First-principles data

According to LAK, CoNiCu2 in I-4m2 has a calculated band-gap energy of 0.0 eV.

According to BLYP, SrLa2O2F4 in I4/mmm has a calculated band-gap energy of 3.1 eV.

At the DFT-r2SCAN level, ordered In0.5Ga0.5As0.25P0.75 in R3m (1 GPa) shows a calculated band-gap energy of 0.3 eV.

At the DFT-HSE06 level, Lu4NO3 in Pm-3m shows a calculated band-gap energy of 0.0 eV.